Calculated properties

r²SCAN gives BaCu<sub>3</sub>Al<sub>2</sub> (110) [Cmcm] a workfunction of 2.80 eV.
r2SCAN+D4 predicts that ZrOTe [P4/nmm] has an E<sub>form</sub> of -2.40 eV per atom.